Simulation summary

Formula	Case	Functional	Remark	Result
a-SiO2 (4.1 OH/nm²)	reaction [C2H5O]* + MoCl5 → Cl* + [C2H5O]MoCl4 at a full inhibitor layer of ethanol (bound by EtOH + OH* → C2H5O* + H2O; 3.4 per nm²), less one molecule per cell,, 1.45 nm² cell, gas at 10 Pa	transition-state theory on HSE06-D3(BJ)//r2SCAN+rVV10	not checked against measurements; one patch of a glass that a learned potential made; the slab has a lower form; with estimated vibrations	log10 of the rate constant of the reaction from the adsorbed state in s⁻¹ (400 °C) 2.3
amorphous InGaZnO4	In atom (neighbours O at 1.99, 2.12 and 2.20 Å; H at 1.81 Å; nearest metal Ga at 3.17 Å; 1.81 Å from the defect) at an O vacancy holding one H (charge +1; as H on metal; the missing O was bonded to 3 In and 1 Zn; nearest metals In at 2.1 Å, In at 2.3 Å, In at 2.4 Å, Zn at 2.4 Å and Zn at 3.0 Å)	LAK ΔSCF on r2SCAN geometries	not checked against measurements; a learned potential made the glass; without the cell's charged background, about 0.2 eV higher per unit of positive charge	core-level In 3d binding-energy shift (relative to its element's mean in the defect-free film) 0.08 eV